{"compound": "vacuum-separated HfO2 (111) slab containing 5 cation planes and constructed from the non-centrosymmetric orthorhombic structure (space group Pca2_1)", "system": "P ∥ c, 3 NH3(ads) per face, 45 Å² cell", "method": "r2SCAN+rVV10", "remark": "the same calculation in HSE06 missed its lab check; sensitive to the arrangement of H; the k-mesh can miss a band edge", "IE from the bulk valence band edge (P⁺ face) [eV]": 3.82, "bulk-referenced IP on the negative side of the polarization [eV]": 5.42}